At the DFT (PBEsol) level, the La-Ni-Cu compound LaNi3Cu2 (P6/mmm) ((0001) biaxial strain, ε = -2.4%) shows a lowest zone-center optical phonon frequency (negative if imaginary) of 49.57 1/cm.